{"compound": "alpha-quartz SiO2", "space_group": "#154", "system": "O_{i}–Sn_{Si} pair, charge +1, spin 1/2, about C1 symmetry, nucleus: O with 1 O at 1.32 Å and 1 Si at 1.74 Å, 1.32 Å from the atom with the most spin", "method": "PBEsol on HSE06 geometries", "isotropic part of the ¹⁷O hyperfine tensor [MHz]": -15.0, "anisotropic ¹⁷O hyperfine coupling constant b (A∥ = a + 2b) [MHz]": -69.3, "eQV_zz/h at the ¹⁷O nucleus [MHz]": -12.5, "spin density integrated over the atom's Voronoi cell [electrons]": 0.396}
{"compound": "monoclinic HfO2", "space_group": "#14", "system": "V_{Hf} center, charge +1, spin 1/2, about C1 symmetry, nucleus: O with 3 Hf at 2.10 to 2.22 Å and 1 O at 2.19 Å, with the most spin", "method": "DD-PBE0 on HSE06 geometries", "remark": "a lower, rearranged state exists; the state is in doubt", "isotropic part of the ¹⁷O hyperfine tensor [MHz]": -36.0, "anisotropic ¹⁷O hyperfine coupling constant b (A∥ = a + 2b) [MHz]": -104, "eQV_zz/h at the ¹⁷O nucleus [MHz]": -10.7, "spin density integrated over the atom's Voronoi cell [electrons]": 0.661}
{"compound": "alpha-Al2O3", "space_group": "#167", "system": "V_{Al} center, charge +3, spin 2, about C1 symmetry, nucleus: O with 4 Al at 1.86 to 1.97 Å, 2.33 Å from the atom with the most spin", "method": "PBEsol on HSE06 geometries", "remark": "a lower, rearranged state exists; the state is in doubt; the ground state is unsure", "isotropic part of the ¹⁷O hyperfine tensor [MHz]": -3.51, "anisotropic ¹⁷O hyperfine coupling constant b (A∥ = a + 2b) [MHz]": -5.17, "eQV_zz/h at the ¹⁷O nucleus [MHz]": 2.81, "spin density integrated over the atom's Voronoi cell [electrons]": 0.125}